DFT results

crystal	space group	case	theory	result
(301)/[010] STGB in C11b WSi$_{2}$	-	-	r2SCAN	closest Si-Si approach 2.22 angstrom; closest Si-W approach 2.40 angstrom; closest W-W approach 3.01 angstrom
the Σ9 (221)[1-10] symmetric tilt grain boundary in diamond-cubic Si	-	-	r2SCAN	d$_{min}$(Si-Si) 2.31 angstrom
TiSi$_{2}$	#70	C54-type structure, setting with b < a < c, [101] tensile loading, remaining stresses relaxed to zero	r2SCAN	smallest silicon–silicon separation at maximum stress between atoms that were neighbours at zero strain 2.45 angstrom; d$_{max}$(Si–Si) at peak stress over the neighbour pairs of the undeformed lattice 2.84 angstrom; d$_{min}$(Ti–Si) at peak stress (neighbor pairs of the unstrained lattice) 2.63 angstrom; maximum Ti–Si bond length at peak stress (bonds as defined in the unstrained crystal) 2.90 angstrom